DFT results

| Formula | Case | Theory | Remark | Result |
|---|---|---|---|---|
| the intermediate in the aqueous cleavage of the Si-B bond of Si(OH)3-BH3⁻ (a cluster model of boron-doped silicon) by OH⁻ | 3 further explicit waters, etchant at 1 mol/L, dissociative path; at this point: with the bond broken and nothing in its place | B3LYP-D4/C-PCM | continuum solvation is poor at so high a charge | Si–B_LG distance (LG: leaving group) 2.726 Å |
| transition state in the aqueous oxidation of the Si-B bond of SiH2(OH)-BH3⁻ (a cluster model of boron-doped silicon) by H2O2 | 3 further explicit waters, etchant at 1 mol/L, one-step oxidation; at this point: Si-O forms, B-O forms, Si-B breaks, O-O breaks and H transfer | B3LYP-D4/C-PCM | - | Si–B_LG distance (LG: leaving group) 2.094 Å; imag. freq. (abs. value) 606 cm⁻¹; forming Si–O bond distance 2.187 Å; angle between the forming bond and the leaving-group bond 71 degrees |